Calculated properties

SiSnO$_4$ in P$\bar{4}$m2 | MS2 | harmonic average of the effective mass of holes over crystal directions 1.523 m₀
diopside (calcium magnesium metasilicate), +2% biaxial strain in (001), no Poisson relaxation | DFT-r2SCAN | harmonic average of the effective mass of holes over crystal directions 1.977 m₀
zirconium germanate (ZrGeO$_4$) in Pmn2$_1$, +1.5% (100) biaxial strain | MS2 | harmonic average of the effective mass of holes over crystal directions 1.891 m₀ | E(ε) − E(0) 5.387 meV per atom | average in-plane stress (tensile positive) 5.314 GPa
W$_2$MoO$_9$ in Cmmm, external pressure of 2.5 GPa | DFT-PBE (remark: doubtful: the gap is so narrow that the bands may be inverted) | harmonic average of the effective mass of holes over crystal directions 1.883 m₀
rhombohedral Pb$_3$P$_2$O$_8$, +2% (11$\bar{2}$0) biaxial strain | rev-vdW-DF2 (remark: doubtful) | harmonic average of the effective mass of holes over crystal directions 1.748 m₀
Sn9Ge3O16 in C222, on the lattice of Sn9Pb3O16 | SCAN (remark: doubtful) | harmonic average of the effective mass of holes over crystal directions 1.652 m₀
titanium orthosilicate (TiSiO$_4$) in R$\bar{3}$m | DFT-PBE | harmonic average of the effective mass of holes over crystal directions 1.162 m₀
Ca$_6$BiSbN$_2$ in Fm$\bar{3}$m | DFT (LDA) (remark: doubtful: the gap is so narrow that the bands may be inverted) | harmonic average of the effective mass of holes over crystal directions 0.097 m₀
Pb2ZrHfO6 in P4mm | PW91 | harmonic average of the effective mass of holes over crystal directions 0.575 m₀
CePbIn$_2$O$_6$ in R32 | r2SCAN+rVV10 | harmonic average of the effective mass of holes over crystal directions 2.201 m₀
SnGe$_3$O$_8$ in Immm, uniaxial strain ε = -1.2% along [010] | DFT-PBEsol | harmonic average of the effective mass of holes over crystal directions 1.311 m₀ | E(ε) − E(0) 1.912 meV per atom | axial stress under uniaxial loading (tensile positive) -4.599 GPa
Rb$_2$TaNbO$_6$ in Pmm2 | DFT-r2SCAN (remark: doubtful) | harmonic average of the effective mass of holes over crystal directions 1.613 m₀
YGa$_2$AlN$_4$ in Pm | LAK | harmonic average of the effective mass of holes over crystal directions 1.633 m₀
Hf$_2$SnS$_3$Se$_3$, isolated sheet, isotropic in-plane strain of -1.5% | DFT-PBEsol | harmonic average of the effective mass of holes over crystal directions 0.214 m₀
Cu$_2$ZnZrS$_4$ in I$\bar{4}$ | PBE+rVV10L (remark: doubtful) | harmonic average of the effective mass of holes over crystal directions 0.870 m₀
cubic perovskite silver tantalate | AM05 | harmonic average of the effective mass of holes over crystal directions 1.570 m₀